zinc-blende BN, +1.5% uniaxial strain along [110] by PET-OMat-S (machine-learned potential) -> lattice thermal conductivity (κ_xx + κ_yy + κ_zz)/3 at 300 K 712.2 W/m-K, mean phonon thermal conductivity κ_ph at 300 K, excluding phonon-isotope scattering 1478 W/m-K; vs experiment: unstrained BN (cubic, F-43m): thermal conductivity 749 W/(m K) (300 K)
LiBaAs (space group P-6m2, no. 187), at 1.5 GPa by PET-OMAD-S (machine-learned potential) -> lattice thermal conductivity (κ_xx + κ_yy + κ_zz)/3 at 300 K 3.240 W/m-K, lattice thermal conductivity κ_⊥ (normal to c) at 300 K 3.172 W/m-K, c-axis phonon thermal conductivity κ_ph at T = 300 K 3.377 W/m-K, mean phonon thermal conductivity κ_ph at 300 K, excluding phonon-isotope scattering 3.264 W/m-K